crystal & space group & method & remark & computed band gap [eV] \\
\hline
SrFeRuO6 & P312 & HSE06 & doubtful & 1.69 \\